C20H34N4O8Pd [P-1] | r2SCAN+rVV10 shifted to the HSE06 gap | long-wavelength limit of the optical refractive index n∞: 1.65 | optical dielectric constant: 2.74 | refractive index at a wavelength of 589 nm: 1.68 | birefringence in the long-wavelength limit: 0.099 | refractive-index anisotropy at 589 nm: 0.108 | Abbe number Vd: 43
Ge2SiAs3 [C2/m] | r2SCAN+rVV10 shifted to the HSE06 gap | long-wavelength limit of the optical refractive index n∞: 3.42 | optical dielectric constant: 11.7 | refractive index at a wavelength of 589 nm: 4.03 | birefringence in the long-wavelength limit: 0.124 | refractive-index anisotropy at 589 nm: 0.358 | direct absorption edge (α = 1 μm⁻¹): 1.57 eV
Y3Ti3O8Se2 [P21/m] | r2SCAN+U shifted to the HSE06 gap | long-wavelength limit of the optical refractive index n∞: 2.34 | optical dielectric constant: 5.48 | refractive index at a wavelength of 589 nm: 2.54 | birefringence in the long-wavelength limit: 0.216 | refractive-index anisotropy at 589 nm: 0.331 | direct absorption edge (α = 1 μm⁻¹): 2.13 eV
K4CdPu3O12 [Im-3m] | r2SCAN shifted to the HSE06 gap | long-wavelength limit of the optical refractive index n∞: 2.31 | optical dielectric constant: 5.36 | refractive index at a wavelength of 589 nm: 2.93 | direct absorption edge (α = 1 μm⁻¹): 2.22 eV | theoretical absorption onset energy minus bandgap: 0.14 eV | direct absorption edge (α = 10 μm⁻¹): 2.24 eV
C20H15N3O2 [P-1] | r2SCAN+rVV10 shifted to the HSE06 gap | long-wavelength limit of the optical refractive index n∞: 1.85 | optical dielectric constant: 3.44 | refractive index at a wavelength of 589 nm: 1.94 | birefringence in the long-wavelength limit: 0.364 | refractive-index anisotropy at 589 nm: 0.417 | Abbe number Vd: 13
Cu2BiKCl6 [R-3] | r2SCAN shifted to the HSE06 gap with spin–orbit coupling | long-wavelength limit of the optical refractive index n∞: 1.98 | optical dielectric constant: 3.93 | refractive index at a wavelength of 589 nm: 2.16 | birefringence in the long-wavelength limit: 0.215 | refractive-index anisotropy at 589 nm: 0.329 | direct absorption edge (α = 1 μm⁻¹): 2.72 eV
K6I5Br [C2/m] | r2SCAN+rVV10 shifted to the HSE06 gap | long-wavelength limit of the optical refractive index n∞: 1.71 | optical dielectric constant: 2.92 | refractive index at a wavelength of 589 nm: 1.74 | birefringence in the long-wavelength limit: 0.000 | refractive-index anisotropy at 589 nm: 0.000 | Abbe number Vd: 28
C12H8CuN4O2 [P2_1] | r2SCAN+rVV10 shifted to the HSE06 gap | long-wavelength limit of the optical refractive index n∞: 1.79 | optical dielectric constant: 3.21 | refractive index at a wavelength of 589 nm: 1.84 | birefringence in the long-wavelength limit: 0.272 | refractive-index anisotropy at 589 nm: 0.300 | Abbe number Vd: 22
Ni2FeV3P6O24 [P1] | r2SCAN+U shifted to the HSE06 gap | long-wavelength limit of the optical refractive index n∞: 1.90 | optical dielectric constant: 3.62 | refractive index at a wavelength of 589 nm: 1.79 | birefringence in the long-wavelength limit: 0.055 | refractive-index anisotropy at 589 nm: 0.276 | direct absorption edge (α = 1 μm⁻¹): 1.73 eV
Nb2NiO6 [P-1] | r2SCAN+U shifted to the HSE06 gap | long-wavelength limit of the optical refractive index n∞: 2.13 | optical dielectric constant: 4.55 | refractive index at a wavelength of 589 nm: 2.19 | birefringence in the long-wavelength limit: 0.097 | refractive-index anisotropy at 589 nm: 0.108 | Abbe number Vd: 27
HfAgF5 [Immm] | r2SCAN shifted to the HSE06 gap | long-wavelength limit of the optical refractive index n∞: 1.48 | optical dielectric constant: 2.20 | refractive index at a wavelength of 589 nm: 1.50 | birefringence in the long-wavelength limit: 0.046 | refractive-index anisotropy at 589 nm: 0.049 | Abbe number Vd: 66
TlInF2 [P4mm] | r2SCAN+rVV10 shifted to the HSE06 gap | long-wavelength limit of the optical refractive index n∞: 2.54 | optical dielectric constant: 6.48 | refractive index at a wavelength of 589 nm: 2.92 | birefringence in the long-wavelength limit: 0.426 | refractive-index anisotropy at 589 nm: 0.680 | direct absorption edge (α = 1 μm⁻¹): 1.57 eV
Li2CaCeTe4 [P2/m] | r2SCAN shifted to the HSE06 gap with spin–orbit coupling | long-wavelength limit of the optical refractive index n∞: 2.88 | optical dielectric constant: 8.29 | refractive index at a wavelength of 589 nm: 3.55 | birefringence in the long-wavelength limit: 0.194 | refractive-index anisotropy at 589 nm: 0.386 | direct absorption edge (α = 1 μm⁻¹): 1.45 eV
YDy2K3O6 [C2/m] | r2SCAN shifted to the HSE06 gap | long-wavelength limit of the optical refractive index n∞: 1.80 | optical dielectric constant: 3.25 | refractive index at a wavelength of 589 nm: 1.83 | birefringence in the long-wavelength limit: 0.070 | refractive-index anisotropy at 589 nm: 0.076 | Abbe number Vd: 43
FrZnCmSe3 [Cmcm] | r2SCAN+rVV10 shifted to the HSE06 gap | long-wavelength limit of the optical refractive index n∞: 2.34 | optical dielectric constant: 5.47 | refractive index at a wavelength of 589 nm: 2.48 | birefringence in the long-wavelength limit: 0.125 | refractive-index anisotropy at 589 nm: 0.163 | Abbe number Vd: 11
GaCoSm3S7 [P6_3] | r2SCAN shifted to the HSE06 gap | long-wavelength limit of the optical refractive index n∞: 2.52 | optical dielectric constant: 6.36 | refractive index at a wavelength of 589 nm: 2.77 | birefringence in the long-wavelength limit: 0.093 | refractive-index anisotropy at 589 nm: 0.438 | direct absorption edge (α = 1 μm⁻¹): 2.18 eV
KZnPuSe3 [Cmcm] | r2SCAN+rVV10 shifted to the HSE06 gap | long-wavelength limit of the optical refractive index n∞: 2.28 | optical dielectric constant: 5.18 | refractive index at a wavelength of 589 nm: 2.42 | birefringence in the long-wavelength limit: 0.191 | refractive-index anisotropy at 589 nm: 0.308 | direct absorption edge (α = 1 μm⁻¹): 2.62 eV
C14H10O2N2Cl2 [P-1] | r2SCAN+rVV10 shifted to the HSE06 gap | long-wavelength limit of the optical refractive index n∞: 1.99 | optical dielectric constant: 3.98 | refractive index at a wavelength of 589 nm: 2.21 | birefringence in the long-wavelength limit: 0.894 | refractive-index anisotropy at 589 nm: 1.297 | direct absorption edge (α = 1 μm⁻¹): 2.72 eV
Mg3Sr2H10 [C2/m] | r2SCAN shifted to the HSE06 gap | long-wavelength limit of the optical refractive index n∞: 1.94 | optical dielectric constant: 3.76 | refractive index at a wavelength of 589 nm: 2.01 | birefringence in the long-wavelength limit: 0.015 | refractive-index anisotropy at 589 nm: 0.018 | Abbe number Vd: 20
CoCs3Cl7 [P2_1/c] | r2SCAN+U+rVV10 shifted to the HSE06 gap | long-wavelength limit of the optical refractive index n∞: 2.15 | optical dielectric constant: 4.62 | refractive index at a wavelength of 589 nm: 2.66 | birefringence in the long-wavelength limit: 0.158 | refractive-index anisotropy at 589 nm: 1.430 | direct absorption edge (α = 1 μm⁻¹): 1.30 eV
LiNa2Br3 [C2/m] | r2SCAN+rVV10 shifted to the HSE06 gap | long-wavelength limit of the optical refractive index n∞: 1.73 | optical dielectric constant: 3.00 | refractive index at a wavelength of 589 nm: 1.76 | birefringence in the long-wavelength limit: 0.001 | refractive-index anisotropy at 589 nm: 0.001 | Abbe number Vd: 37
C13H7CdNO5 [P-1] | r2SCAN+rVV10 shifted to the HSE06 gap | long-wavelength limit of the optical refractive index n∞: 1.87 | optical dielectric constant: 3.51 | refractive index at a wavelength of 589 nm: 1.94 | birefringence in the long-wavelength limit: 0.528 | refractive-index anisotropy at 589 nm: 0.626 | Abbe number Vd: 16
Mn2BrF3 [P-3m1] | r2SCAN+U+rVV10 shifted to the HSE06 gap | long-wavelength limit of the optical refractive index n∞: 1.62 | optical dielectric constant: 2.64 | refractive index at a wavelength of 589 nm: 1.64 | birefringence in the long-wavelength limit: 0.001 | refractive-index anisotropy at 589 nm: 0.000 | Abbe number Vd: 45
EuCs2Br2Cl2 [I4/mmm] | r2SCAN+rVV10 shifted to the HSE06 gap | long-wavelength limit of the optical refractive index n∞: 1.64 | optical dielectric constant: 2.68 | refractive index at a wavelength of 589 nm: 1.67 | birefringence in the long-wavelength limit: 0.000 | refractive-index anisotropy at 589 nm: 0.009 | Abbe number Vd: 22
KNaPa2O6 [R3] | r2SCAN shifted to the HSE06 gap with spin–orbit coupling | long-wavelength limit of the optical refractive index n∞: 1.91 | optical dielectric constant: 3.67 | refractive index at a wavelength of 589 nm: 1.95 | birefringence in the long-wavelength limit: 0.001 | refractive-index anisotropy at 589 nm: 0.000 | Abbe number Vd: 36
LiGa2SbO6 [C2/c] | r2SCAN shifted to the HSE06 gap | long-wavelength limit of the optical refractive index n∞: 1.84 | optical dielectric constant: 3.39 | refractive index at a wavelength of 589 nm: 1.87 | birefringence in the long-wavelength limit: 0.026 | refractive-index anisotropy at 589 nm: 0.025 | Abbe number Vd: 37
CaMnB2O6 [R-3] | r2SCAN+U shifted to the HSE06 gap | long-wavelength limit of the optical refractive index n∞: 2.02 | optical dielectric constant: 4.08 | refractive index at a wavelength of 589 nm: 2.10 | birefringence in the long-wavelength limit: 0.196 | refractive-index anisotropy at 589 nm: 0.235 | Abbe number Vd: 15
BaAlUO5 [C2/c] | r2SCAN+U shifted to the HSE06 gap | long-wavelength limit of the optical refractive index n∞: 1.87 | optical dielectric constant: 3.50 | refractive index at a wavelength of 589 nm: 1.91 | birefringence in the long-wavelength limit: 0.039 | refractive-index anisotropy at 589 nm: 0.042 | Abbe number Vd: 37
HfS3 [P2_1/m] | r2SCAN+rVV10 shifted to the HSE06 gap | long-wavelength limit of the optical refractive index n∞: 2.70 | optical dielectric constant: 7.27 | refractive index at a wavelength of 589 nm: 2.92 | birefringence in the long-wavelength limit: 0.285 | refractive-index anisotropy at 589 nm: 0.348 | direct absorption edge (α = 1 μm⁻¹): 2.38 eV
CdCs4P2 [R-3m] | r2SCAN+rVV10 shifted to the HSE06 gap | long-wavelength limit of the optical refractive index n∞: 2.30 | optical dielectric constant: 5.30 | refractive index at a wavelength of 589 nm: 2.83 | birefringence in the long-wavelength limit: 0.356 | refractive-index anisotropy at 589 nm: 0.627 | direct absorption edge (α = 1 μm⁻¹): 2.16 eV
BiCe2Rb3Te6 [C2/m] | r2SCAN+rVV10 shifted to the HSE06 gap | long-wavelength limit of the optical refractive index n∞: 2.34 | optical dielectric constant: 5.49 | refractive index at a wavelength of 589 nm: 2.47 | birefringence in the long-wavelength limit: 0.147 | refractive-index anisotropy at 589 nm: 0.185 | Abbe number Vd: 15
CrCaCsCl6 [P312] | r2SCAN+U+rVV10 shifted to the HSE06 gap | long-wavelength limit of the optical refractive index n∞: 1.66 | optical dielectric constant: 2.75 | refractive index at a wavelength of 589 nm: 1.69 | birefringence in the long-wavelength limit: 0.006 | refractive-index anisotropy at 589 nm: 0.007 | Abbe number Vd: 31